According to r²SCAN+rVV10, trigonal RbMgAsCl6 in P312, no. 149 has an E_form of -1.62 eV/atom. According to r2SCAN, FeS2 in C2/m has an E_form of -0.42 eV/atom. Experimentally, FeS2 (pyrite, Pa-3) has a formation enthalpy of -178.2 kJ/mol (298 K). According to r²SCAN+rVV10, Sr2MgAs2 in Ibam has an E_form of -1.25 eV/atom. According to r²SCAN+rVV10, monoclinic C14H15NO7 in P21, no. 4 has an E_form of -0.35 eV/atom. According to r²SCAN+U, SrMn(AsO4)2 in C2/m has an E_form of -1.95 eV/atom. At the r²SCAN+rVV10 level, rhombohedral CsCuCl2 in R-3m, no. 166 shows an E_form of -1.37 eV/atom. According to r²SCAN+rVV10, CsCuScCl5 in C2/c has an E_form of -1.99 eV/atom. At the r2SCAN level, trigonal Mg7In4Sn in P-3m1, no. 164 shows an E_form of -0.08 eV/atom. At the r2SCAN level, CaPtGe2 in Cmcm shows an E_form of -0.76 eV/atom. At the r2SCAN level, Nb2V3Mn in R-3m shows an E_form of -0.11 eV/atom. According to r2SCAN, cubic VMnIrAl in F-43m, no. 216 has an E_form of -0.58 eV/atom. According to r2SCAN, RhIr5 in P4/mmm has an E_form of -0.01 eV/atom.